{"compound": "hydrogen interstitial defect in a-In-Si-O, In/Si = 14/1", "method": "HISS", "remark": "a learned potential made the glass; the activation energy is too high, to judge by measurements on In-Ga-Zn oxides", "SD across samples of the long-range migration barrier (from the deepest site), charge +1 [eV]": 0.19}
{"compound": "normal-density amorphous SiO₂ generated by bond switching", "system": "one HF molecule", "method": "transition-state theory on r²SCAN on r²SCAN+rVV10 geometries", "remark": "not checked against measurements; the glass is a bond-switching model; may hold only below about 10^3 Pa; uncertain by an order of magnitude or more; a real film may be far more permeable", "log10 of the permeability coefficient in mol/(m·s·Pa) at infinite dilution and 25 °C, median over 5 simulation cells": -17.1}
{"compound": "bare W(110) surface", "system": "O atom (bonded to C; one of 3 alike) of intact adsorbed W(CO)6, coverage 0.88 per nm²", "method": "RPBE ΔSCF on r²SCAN+rVV10 geometries", "remark": "its lab check passed, but had no case like this; partly dissociated, with a bond stretched by over 18%; at best metastable, as a reacted form is lower; a charge-transfer final state, so the main line may lie higher", "E_B(O 1s) (E_F = 0, calibrated to one experimental line) [eV]": 532.52}
{"compound": "a-InGaO (In:Ga = 1:1)", "system": "Ga atom (bonded to 4 O; 3.79 Å from the defect) at interstitial H (charge +1; as a hydroxyl; nearest metals In at 2.5 Å, In at 2.6 Å, In at 2.7 Å, Ga at 2.8 Å and Ga at 2.8 Å)", "method": "LAK on r²SCAN geometries", "remark": "such values missed their lab check; a learned potential made the glass; includes a lasting rearrangement of the glass", "C_Q (e²qQ/h) of ⁷¹Ga [MHz]": -17.6}